TeSe2 (R-3m, No. 166), two-dimensional (2D) nanosheet, 2-layer by optPBE-vdW → theoretical band gap Eg 0.4 eV
Y2Ir3Ga (10-10) (P6_3/mmc, No. 194), d_slab = 4.7 Å by HISS → theoretical band gap Eg 0.0 eV
NbMo5 (010) (C2/m, No. 12), d_slab = 8.9 Å by PBEsol → theoretical band gap Eg 0.0 eV
Ir2RhCo3 (11-20) (P3m1, No. 156), d_slab = 6.6 Å by HSE06 → theoretical band gap Eg 0.0 eV